Calculated properties

| Formula | Space group | Theory | Remark | Bulk modulus [GPa] |
|---|---|---|---|---|
| Nb2WVO8 | C2/m, no. 12 | MACE-MPA-0 (machine-learned potential) | not the ground state; doubtful: it relaxed to a cell whose proportions differ from the given one's by over 8% | 151 |